Simulation summary

crystal, case, method, remark, result
Si adsorbate on a stepped Ru(10-15) slab, "Si coverage 1.0 atoms/nm², lowest-energy site", r2SCAN+rVV10 on rescaled rev-vdW-DF2 geometries, the same calculation in rev-vdW-DF2 missed its lab check on pure metals, "adsorption energy of Si referenced to solid Si, negative if exothermic -2.21 eV"
atomic H on the Mo(100) surface, "1.3 H atoms/nm², most stable site", RPBE on rescaled rev-vdW-DF2 geometries, the same calculation in rev-vdW-DF2 missed its lab check on pure metals, E_ads(H) vs. ½ H2(g) (exothermic if < 0) -0.63 eV
"GaAs (111)A (clean, 2x2 reconstruction)", "reaction P2(g) → P2* (adsorption of a growth species), 1.66 nm² surface cell", RPBE//r2SCAN+rVV10, not checked against measurements, ΔE_ads (negative when energetically favorable) -0.18 eV
atomic Cl adsorbate on the Si-terminated IrSi (011) facet, "cell convention b < a < c, Cl, 1.3 nm⁻², minimum-energy site", BEEF-vdW on rescaled rev-vdW-DF2 geometries, the same calculation in rev-vdW-DF2 missed its lab check on pure metals, "binding energy of Cl with respect to gaseous HCl less half a H2 molecule, negative if exothermic -1.35 eV"
clean GaSb(110), "reaction InCl(g) → InCl* (adsorption of a growth species), 1.58 nm² cell", RPBE//r2SCAN+rVV10, not checked against measurements, ΔE_ads (negative when energetically favorable) -0.56 eV
"InP (111)A (clean, 2x2 reconstruction)", "reaction GaCH3(g) → GaCH3* (adsorption of a growth species), 1.80 nm² surface cell", r2SCAN+rVV10, not checked against measurements, ΔE_ads (negative when energetically favorable) -2.30 eV
atomic P adsorbate on the Si-terminated Mo3Si (110) facet, "P coverage 1.5 atoms/nm², lowest-energy site", BEEF-vdW on rescaled rev-vdW-DF2 geometries, the same calculation in rev-vdW-DF2 missed its lab check on pure metals, E_ads(P) vs. PH3(g) − 3/2 H2(g) (exothermic if < 0) -1.22 eV
one He atom on free-standing pristine monolayer 1H-MoTe2, -, rev-vdW-DF2 on r2SCAN+rVV10 geometries, r2SCAN+rVV10 missed its lab check on the few such cases measured, E(physisorbed system) − E(clean surface) − E(free adsorbate) -0.020 eV; relative energy ΔE at the minimum within the pore (free-gas reference) 3.39 eV
one N2 molecule on unsupported monolayer 1H-MoS2 with a double S vacancy spanning both faces at the shortest possible distance, -, HSE06-D3(BJ) on r2SCAN+rVV10 geometries, r2SCAN+rVV10 missed its lab check on the few such cases measured; the molecule can also react with the sheet, E(physisorbed system) − E(clean surface) − E(free adsorbate) -0.202 eV